Computed values

Ta2Nb(100) (#139), t_film = 9.8 Å by HSE => work function 3.63 eV